YAl3S6 (P-31c) by r²SCAN+U, at the ground state's structure → estimated depth of Ce³⁺'s 5d level below the conduction band 0.69 eV